crystal	space group	functional	result	observed
Li2BeSe2	I-42d	r2SCAN+rVV10	density 3.60 g/cm³; cohesive energy 3.67 eV/atom	-
LiNbS2	R3m	r2SCAN	density 4.28 g/cm³; energy above competing phases 27 meV/atom; cohesive energy 4.96 eV/atom	-
Ge2ICl7	Cm	r2SCAN+D4	density 2.66 g/cm³	-
KCaP	P63/mmc	r2SCAN	density 2.42 g/cm³	-
Li2PbGeS4	I-42m	r2SCAN+rVV10	density 4.25 g/cm³; energy above competing phases -20 meV/atom; cohesive energy 3.80 eV/atom	density = 4.244 g/cm³ (tetragonal, 173 K, calculated from X-ray cell)
Mg3AsP	R-3	r2SCAN+rVV10	density 2.77 g/cm³; energy above competing phases 67 meV/atom; cohesive energy 3.14 eV/atom	-
ThBeSn	P63/mmc	r2SCAN	density 8.82 g/cm³; energy above competing phases -4 meV/atom; cohesive energy 4.81 eV/atom; states at Fermi level 0.19 per eV per atom	-
Cs3BAs2	C2/c	r2SCAN+rVV10	density 4.04 g/cm³; energy above competing phases -54 meV/atom; cohesive energy 3.01 eV/atom	Cs3BAs2 (phase not stated): density = 3.929 g/cm³ (monoclinic, calculated from X-ray cell)
Rb2ThF6	P-62m	r2SCAN	density 5.50 g/cm³; energy above competing phases -25 meV/atom; cohesive energy 5.29 eV/atom	-
KLiF2	Pbca	r2SCAN+rVV10	density 2.58 g/cm³; energy above competing phases 49 meV/atom; cohesive energy 4.11 eV/atom	-
BaCa3OCl6	P63mc	r2SCAN+rVV10	density 3.15 g/cm³; cohesive energy 4.73 eV/atom	-
BaPtSb	P63/mmc	r2SCAN+rVV10	density 8.56 g/cm³; cohesive energy 4.78 eV/atom; states at Fermi level 0.896 per eV per atom	-
RhZn	Pm-3m	r2SCAN	density 10.48 g/cm³; energy above competing phases -39 meV/atom; cohesive energy 3.87 eV/atom; states at Fermi level 0.47 per eV per atom	-
Ti2BC	C2/m	r2SCAN	density 4.59 g/cm³; cohesive energy 6.73 eV/atom; states at Fermi level 0.313 per eV per atom	-
calcium fluoroberyllate (CaBeF4)	I41/amd	r2SCAN+rVV10	density 2.92 g/cm³; energy above competing phases -32 meV/atom; cohesive energy 5.55 eV/atom	-
CaGeF	R-3m	r2SCAN	density 3.98 g/cm³; cohesive energy 4.62 eV/atom	-
Mg2Zn2Mo5N9	P3m1	r2SCAN	density 7.42 g/cm³; energy above competing phases 34 meV/atom; cohesive energy 5.01 eV/atom; states at Fermi level 0.12 per eV per atom	-
TaMoS4	Pm	r2SCAN	density 5.74 g/cm³; energy above competing phases 12 meV/atom; cohesive energy 5.31 eV/atom; states at Fermi level 0.35 per eV per atom	-
CoIrP	F-43m	r2SCAN	density 12.24 g/cm³; energy above competing phases -8 meV/atom; cohesive energy 5.55 eV/atom; states at Fermi level 0.35 per eV per atom	-
Rb3HfBi3	Cm	PBE	density 5.76 g/cm³; energy above competing phases 140 meV/atom; cohesive energy 2.51 eV/atom; states at Fermi level 0.34 per eV per atom	-
LiPtZnSb	F-43m	r2SCAN	density 9.67 g/cm³; cohesive energy 3.11 eV/atom; states at Fermi level 0.258 per eV per atom	-
NeCs2PdI6	Fm-3m	r2SCAN+rVV10	density 4.93 g/cm³; energy above competing phases 26 meV/atom; cohesive energy 2.30 eV/atom	-
Ti3MoC4	Pm-3m	r2SCAN	density 5.90 g/cm³; cohesive energy 7.03 eV/atom; states at Fermi level 0.33 per eV per atom	-
YScTe3	R3m	optB86b-vdW	density 5.44 g/cm³; energy above competing phases 68 meV/atom	-
Rb2BiInBr6	I4/m	r2SCAN+rVV10	density 4.24 g/cm³; cohesive energy 2.85 eV/atom	-
Sn2TeS	Pmc21	PBE	density 5.44 g/cm³; energy above competing phases 45 meV/atom; cohesive energy 3.28 eV/atom	-
Ba3PbS4	I4/mmm	r2SCAN	density 4.92 g/cm³; energy above competing phases 15 meV/atom; cohesive energy 4.57 eV/atom	-
BaCa3Zr4O12	R-3	r2SCAN	density 5.02 g/cm³; cohesive energy 6.83 eV/atom	-
TlCrO3	R3c	r2SCAN+U+rVV10	density 9.10 g/cm³; energy above competing phases 19 meV/atom	-
MgIn2	I4/mmm	r2SCAN	density 5.88 g/cm³; cohesive energy 2.24 eV/atom; states at Fermi level 0.39 per eV per atom	-
Mg2Rh4TlSn	R-3m	r2SCAN	density 10.29 g/cm³; energy above competing phases -5 meV/atom; cohesive energy 4.32 eV/atom; states at Fermi level 0.18 per eV per atom	-
calcium bromide iodide (CaIBr)	Pnma	r2SCAN+rVV10	density 3.64 g/cm³; cohesive energy 3.77 eV/atom	-